When ZnWO4 (P2/c) is calculated with PBEsol, the heat of formation is -2.00 eV atom⁻¹. When ZnWO4 (P2/c) is measured, the formation enthalpy is -293 kcal/mol (298 K).
When Ti1 W3 (Cmmm, no. 65) is calculated with PET-OMat-S (machine-learned potential), the heat of formation is -0.03 eV atom⁻¹.